## Nb5Si3 [#193], Si-site Mn (Mn_{Si}), substitution level 1/12
OFR2 results
remark: doubtful: it includes the strain energy of another functional's geometry
substitution energy: 1.93 eV